Computed values

BEEF-vdW, on RPBE's structures run on (11-20) hexagonal Ga3CuTa2 surface (P63/mmc) finished: ΔE_ads of H* (DFT, BEEF-vdW) = -0.54 eV
RPA, on RPBE's structures run on (0001) rhombohedral PtRu2 surface (R-3m), sites: 2 finished: CO adsorption energy E_ads calculated within the random-phase approximation (RPA) = -0.94 eV
r2SCAN+rVV10 run on AgCuZnGeSe4 (I-4), (110) surface (remark: perhaps lowered by a distortion) finished: surface energy γ = 0.60 J/m²
r2SCAN run on trigonal Bi2CuNi (P-3m1) finished: E_form = 0.06 eV/atom
r2SCAN+rVV10 run on (001) tetragonal Hf2Ge surface (I4/mcm) finished: surface energy γ = 2.45 J/m²
r2SCAN+rVV10 run on Ti2AsTe2 (R-3m) finished: rigidity modulus = 28 GPa, E = 69 GPa
r2SCAN run on In2TeSe4 (I4/m), (100) surface finished: ionization potential = 6.12 eV
HSE06 run on rhombohedral MgCs4Cl6 (R-3c) finished: calculated bandgap energy = 5.95 eV
HSE06 run on monoclinic CaTe2O5 (P21/c) finished: calculated Eg (direct) = 4.82 eV
PBEsol run on tetragonal Ir16FeHf15La8 (P-4m2) finished: E_form = -0.72 eV/atom
r2SCAN+rVV10 run on Sc3SbO (Pm-3m) finished: atomic volume = 17.2 Å³ per atom
r2SCAN run on Ta5Ge3 (I4/mcm), interstitial He finished: E_bind (single He interstitial) = -3.74 eV, partial atomic volume of a single added He atom = 6.8 Å³, change in total magnetic moment of the cell on adding one He atom = 0.00 μB
r2SCAN run on hexagonal Nb4SiC3 (P63/mmc) finished: atomic volume = 12.6 Å³ per atom
the study of a defect (r2SCAN+rVV10, against HSE06's band edges) run on BaSn2S3 (P21/m), interstitial N finished: formation energy of the defect with the Fermi level at mid-gap, under growth conditions that favour it = 2.37 eV, ΔEf of the interstitial (EF at mid-gap, μ of the pure element) = 1.34 eV
the study of adsorption in HSE06+D4 (starting from r2SCAN+rVV10's structures) run on (11-20) trigonal Zr3TeCl7 surface (P3m1) finished: ΔE_ads(CO) at the HSE06-D4 level = -0.90 eV
r2SCAN run on cubic Cu3Sc3Sb4 (I-43d) finished: atomic volume = 20.0 Å³ per atom
r2SCAN run on orthorhombic GaV3O (Cmcm) finished: net magnetization = 0.00 μ_B/atom
HSE06+D3 run on CdAlAsSe (R3m) finished: atomic volume = 24.5 Å³ per atom
r2SCAN run on (011) orthorhombic IrGe surface (Pnma) (remark: on (011), nearest to Ir) finished: dissociative adsorption barrier of gas-phase H2 (r2SCAN) = 0.092 eV, H2 dissociation TS energy (r2SCAN) = 0.09 eV
r2SCAN run on (02-1) triclinic Ni8GeSi7 surface (P-1), spin-restricted finished: workfunction = 4.94 eV
r2SCAN run on tetragonal Bi2Ca4O (I4/mmm) finished: ρ_calc = 5.33 g/cm^3, formation energy with respect to competing phases = -59 meV per atom, atomisation energy per atom = 3.98 eV/atom
r2SCAN+rVV10 run on rhombohedral Be3ScAs3 (R-3) finished: rigidity modulus = 60 GPa, E = 144 GPa
r2SCAN run on (010) orthorhombic Zn3MgS4 surface (Pmn21) finished: surface energy γ = 0.50 J/m²
r2SCAN run on (11-20) rhombohedral AlLu3O6 surface (R-3) finished: surface energy γ = 1.65 J/m²